Calculated properties

When SiC (P3m1) (+2.25% shear, axes [11-20] and [0001]) is calculated with GFN1-xTB (tight binding), the calculated min. direct gap is 2.872 eV. Measurements on unstrained SiC (3C, F-43m) find a smallest direct gap of 6.0 eV (298 K).
When Al3B3N3SbP2 (P31m) (+0.75% biaxial strain in the (0001) plane) is calculated with r2SCAN meta-GGA, the energy at which optical absorption first reaches 10 per micrometre is 2.817 eV, the reflectance at 589 nm is 26.12 %, the refractive index n (λ = 589 nm) is 3.089, the absorption index k at 589 nm is 0.075, the refractive index n (λ = 193 nm) is 2.596 and the absorption index k at 193 nm is 1.466.
We ran TASK on N (Immm) (pressure: 1.5 GPa) and found that its m_e* is 1.89 mₑ.
We ran rev-vdW-DF2 on Sn5Se7 (P-3m1) and found that its E_form is -0.40 eV per atom.
When MoV2Ge6 (C222) is calculated with PET-OMAD-S (machine-learned potential), the G_VRH is 106.3 GPa, the VRH-averaged elastic modulus E is 258.8 GPa, the polycrystalline Poisson's ratio ν (Hill average) is 0.217, the v_L (polycrystal) is 6.021 km/s, the transverse sound velocity v_t of the polycrystalline aggregate is 3.621 km/s and the elastic Debye temperature θ_D is 489.9 K.
We ran r2SCAN+D3(BJ) on C3H6N8 (P-1) (+2% biaxial strain in the (001) plane) (remark: doubtful) and found that its m_e* is 4.54 mₑ.
When ordered LaP0.2Sb0.8 (I4/mmm) is calculated with PET-OMat-S (machine-learned potential), the volume is 33.7 Å³ per atom.
When PbZn4Te5 (I-4m2) is calculated with DFT (PBEsol), the m_e* is 0.25 mₑ.
When ordered AlAs0.8Sb0.2 (Imm2) is calculated with DFT (PBEsol), the volume is 24.1 Å³ per atom.
We ran PET-OMat-S (machine-learned potential) on NiInF3 (Pm-3m) and found that its compression modulus is 79 GPa.
We ran DFT (PBEsol) on PtBaGe (P2_13) ((001) plane strained biaxially by -1%) and found that its calculated E_g is 0.00 eV.
We ran DFT (PBEsol) on Pd2MgCaSi2 (P-3m1) and found that its N(E) within ~0.2 eV of E_F is 0.422 states/eV per atom.